DFT results

## Mn2FePtNi4 in Cmmm, orthorhombic
DFT (r2SCAN) results
Fe–neighbour distance averaged over the 12 closest atoms: 2.574 Å

## FeCo2Ni5 in Cmmm, orthorhombic
DFT (r2SCAN) results
Fe–neighbour distance averaged over the 12 closest atoms: 2.484 Å